Calculated properties

Calculations on double perovskite Ca3TeO6 with r²SCAN yield an electron self-trapping energy of 0.99 eV, an electron polaron level below the CBM of 2.53 eV and a small electron polaron binding energy on a metal or metalloid site of 0.99 eV.
Calculations on BiTeOF7 in Cc with r²SCAN+rVV10 yield an electron self-trapping energy of 1.56 eV, an electron polaron level below the CBM of 3.29 eV and a small electron polaron binding energy on a metal or metalloid site of 1.56 eV.
Calculations on TiO(OH)2 in P21/c with r²SCAN+rVV10 yield an electron self-trapping energy of 0.60 eV, an electron polaron level below the CBM of 1.51 eV and a Ti-centered electron polaron level depth of 1.51 eV.
Calculations on LaTaO4 in C2/c with r²SCAN yield an electron self-trapping energy of 0.67 eV, an electron polaron level below the CBM of 1.71 eV and a Ta-centered electron polaron level depth of 1.71 eV.
Calculations on Cs8(N3)7(OH) in Pmm2 with r²SCAN yield an electron self-trapping energy of 1.04 eV and an electron polaron level below the CBM of 3.38 eV.
With r²SCAN, we obtain for SnWO4 in Pnna an electron self-trapping energy of 0.17 eV and an electron polaron level below the CBM of 0.80 eV.
Calculations on SrZrTiO5 in C2/c with r²SCAN yield an electron self-trapping energy of 0.69 eV, an electron polaron level below the CBM of 1.91 eV and a small electron polaron binding energy on a metal or metalloid site of 0.69 eV.
With r²SCAN, we obtain for K2TiO3 in Cmcm an electron self-trapping energy of 0.59 eV, an electron polaron level below the CBM of 1.57 eV and a Ti-centered electron polaron level depth of 1.57 eV.
Calculations on zircon-type TaBO4 with r²SCAN yield an electron self-trapping energy of 0.31 eV and an electron polaron level below the CBM of 0.85 eV.
Calculations on Na3NbO4 in I-43m with r²SCAN yield an electron self-trapping energy of 0.74 eV, an electron polaron level below the CBM of 1.83 eV and a Nb-centered electron polaron level depth of 1.83 eV.
Calculations on Sr2HfO4 in P42/ncm with r²SCAN (remark: no self-trapped carrier was found) yield an electron self-trapping energy of 0.00 eV.
Calculations on Na2ZrO3 in Fddd with r²SCAN yield an electron self-trapping energy of 0.65 eV, an electron polaron level below the CBM of 1.89 eV and a Zr-centered electron polaron level depth of 1.89 eV.